DFT results

- Nd5Ge3N(11-21) surface in P63/mcm, hexagonal: r2SCAN surface energy 1.1 J/m²
- Ho3CO2 in C2/c, (110) surface: r2SCAN surface energy 1.4 J/m²